Calculated properties

optB88-vdW gives the monoclinic Ga2O3 (100) surface (t_film = 6.0 Å) (remark: doubtful: it includes the strain energy of another functional's geometry) a surface energy of 0.73 J/m².

PBEsol gives a neutral Fe-on-Pd antisite defect (Fe_Pd) in L12 Pd3Fe [Pm-3m, no. 221] (calculated in a cell of 32 atoms) a mean outward shift of the defect site's first shell of neighbours of -0.032 Å and a largest shift of a host atom of 0.048 Å.

PBEsol predicts that Mo at the Bi position (Mo_Bi) (site 2 of 4) in trigonal Bi2 Se1 [P-3m1, no. 164] (Mo doping level: 4.17%) (remark: doubtful: the cells may be in different spin or electronic states, so their differences needn't come from the stated change) has a lattice constant a of 4.186 Å, a lattice constant c of 23.56 Å, a mean distance from the doped site to its 6 nearest neighbours of 2.559 Å and a change in volume per atom of -0.927 %.

PET-OMat-S (machine-learned potential) predicts that orthorhombic C1 Hf1 N2 Ti2 [Imm2, no. 44] has a shear modulus (Hill average) of 162.4 GPa, a Young's modulus (Hill average) of 400.7 GPa, a Poisson's ratio (Hill average) of 0.234, a longitudinal speed of sound in a polycrystal of 7.555 km/s, a transverse speed of sound in a polycrystal of 4.452 km/s and an elastic Debye temperature of 668.3 K.